Calculated properties

crystal & space group & case & method & remark & result \\
\hline
alpha-germanium & - & N(Ge)–O(i) pair, net spin 1 μB at charge 0 and 0 μB at charge -1 & r2SCAN & this method missed its lab check & transition level above valence band (0/-1) 0.19 eV; transition level below conduction band (0/-1) 0.26 eV \\
bixbyite dysprosium(III) oxide & - & Cr(i) center & DD-RSH-CAM & a lower state may be missing; less sure for a partly filled d or f shell; the host's gap may be too wide; this method missed its lab check & transition level above valence band (+1/0) 6.06 eV; transition level below conduction band (+1/0) 0.67 eV \\
wurtzite AlN & P63mc & Pt on Al's site, net spin 3 μB at charge 0 and 2 μB at charge -1 & HISS & this method missed its lab check & transition level above valence band (0/-1) 3.22 eV; transition level below conduction band (0/-1) 3.39 eV \\
ceria (CeO2) & Fm-3m & Ni on Ce's site & G₀W₀@r2SCAN + r2SCAN relaxation energies & less sure for a partly filled d or f shell; r2SCAN misplaces the host's 4f levels; the host's gap may be too narrow; a doubtful quasiparticle; not converged with the cell's size; not checked against measurements & transition level above valence band (-1/-2) 2.16 eV \\